crystal, space group, method, calculated VBM–CBM gap [eV], measured
tetragonal As₅Ba₈Cl, "I4̄, tetragonal", HSE06, 1.66, -
AgMg2AlTe4, I-42m, HSE06, 2.63, -
monoclinic Cd₄Se₆Si, "Cc, monoclinic", HSE06, 1.78, band gap 1.95 eV (monoclinic)
rhombohedral C₂Nb₂Ta, "R3̄m, rhombohedral", r2SCAN, 0.00, -